Within DFT-PBE, tetragonal LaScAl₂O₆ [P4/mmm] (at a pressure of 10 GPa) is found to have a conduction-band effective mass of 0.77 m_e.
Within DFT-PBEsol, rhombohedral In₃GaO₆ [R3] ((0001) biaxial strain, ε_∥ = +2%, ε_⊥ = 0) is found to have a conduction-band effective mass of 0.14 m_e.
Within DFT-PBEsol, rhombohedral Zn₂HfSiO₆ [R3] is found to have a conduction-band effective mass of 0.36 m_e.
Measurements on unstrained TiO2 (anatase, I41/amd) find an electron mass of 1 m_e (approximate). Within GFN1-xTB (tight binding), brookite TiO2 [Pbca] (+1.5% uniaxial strain along [010]) (remark: doubtful) is found to have a conduction-band effective mass of 2.84 m_e.
Mg6HgS7 [R-3m] was studied in DFT-PBE, where its conduction-band effective mass equals 0.48 m_e.
In experiments on SiO2 (amorphous), the electron mass is 0.5 m_e (film, tunnelling effective mass, thermally grown thin oxide, Fowler-Nordheim tunnelling). high quartz (SiO₂) (-2.4% biaxial strain parallel to (0001)) was studied in DFT (LDA), where its conduction-band effective mass equals 0.73 m_e.
KCrP2O7 [C2] was studied in DFT-r2SCAN (remark: doubtful), where its conduction-band effective mass equals 2.51 m_e.
Within GLLB-SC, monoclinic MgCd₄ZnTe₆ [Cm] is found to have a conduction-band effective mass of 0.11 m_e.
orthorhombic SrCaHf₂O₆ [Imm2] was studied in TASK, where its conduction-band effective mass equals 0.70 m_e.
Within optB88-vdW, Zn3S2Se [P3m1] (+3% biaxial strain in the (0001) plane) is found to have a conduction-band effective mass of 0.13 m_e.
orthorhombic In₂SeS [Pmn2₁] (-0.8% biaxial strain parallel to (001)) was studied in DFT-r2SCAN, where its conduction-band effective mass equals 0.31 m_e.
orthorhombic HfZr₃O₈ [Amm2] was studied in rSCAN, where its conduction-band effective mass equals 0.88 m_e.
Within DFT-r2SCAN, monoclinic HfZrSn₂Se₈ [C2] ((010) biaxial strain, ε_∥ = -3%, ε_⊥ = 0) is found to have a conduction-band effective mass of 0.55 m_e.
orthorhombic KLaTi₂O₆ [Pmm2] (fixed KLaHf₂O₆ cell) was studied in DFT-r2SCAN, where its conduction-band effective mass equals 1.48 m_e.
Within PW91, AlBN2 [Cm] (+1% biaxial strain in the (001) plane) is found to have a conduction-band effective mass of 0.75 m_e.
Within PBE+SOC, a sheet of CdZnF4 (+2.4% uniaxial strain along a shortest lattice vector) is found to have a conduction-band effective mass of 0.55 m_e.